According to optB88-vdW, rock-salt indium monoselenide (+2.25% (001) biaxial strain) has a lowest optical phonon at the zone centre (negative if imaginary) of 63.85 cm⁻¹.

According to r2SCAN, InNi₂Ag [P6₃/mmc] has a calculated band gap of 0.0 eV.